Computed values

a-InGaZnO4, In atom (bonded to 5 O and 1 H; to 6 O without the defect; 2.33 Å from the defect) at an O vacancy holding one H (charge -1; as H on metal; the missing O was bonded to 3 In and 1 Zn; nearest metals Zn at 1.6 Å, In at 1.9 Å, In at 2.4 Å, In at 2.4 Å and Ga at 3.5 Å) by r²SCAN (remark: not checked against measurements; a learned potential made the glass; metals trap two of the electrons, and in HSE06 such forms are almost never as stable as charge +1; without the cell's charged background, about 0.2 eV higher per unit of positive charge; with the core hole its sign may differ) → initial-state ΔBE(In 1s) vs. the In mean in the defect-free film 0.01 eV, In 1s binding energy shift without final-state effects, relative to the same atom in the absence of the defect 0.16 eV
amorphous SiO2 surface with an OH density of 4.1 nm⁻², isopropoxodimethylaluminium adsorbed on a full inhibitor layer of (dimethylamino)trimethylsilane (bound by SiMe3(NMe2) + H* → SiC3H9* + C2H7N; 2.8 per nm²), simulation cell cross-section 1.45 nm² by transition-state theory on r2SCAN+rVV10 (remark: not checked against measurements; one patch of a glass that a learned potential made; the slab has a lower form; with estimated vibrations) → Arrhenius E_des for intact molecular desorption at 250 °C 0.55 eV, log10 of the prefactor of molecular desorption in s⁻¹ at 250 °C 17.6, log10[k_des,mol (s⁻¹)] at 150 °C 11.0, log10[k_des,mol (s⁻¹)] at 250 °C 12.3, log10[k_des,mol (s⁻¹)] at 350 °C 13.1